ZrSi in Cmcm (0.2 at.% excess Zr) was studied in RPBE + dilute-defect thermodynamics (remark: the same calculation in r2SCAN missed its lab check on diffusion in compounds; a lower path may exist), where its E_a^eff (V_Zr, a axis, 300 °C), formation + migration equals 7.07 eV, its total effective activation energy Q_a for diffusion parallel to the a axis by the Si antisite/vacancy defect pair at 300 °C, sum of formation and migration terms equals 12.79 eV and its effective diffusion activation energy E_a at 300 °C, Zr self-interstitial mechanism, a direction, sum of formation and migration energies equals 7.34 eV.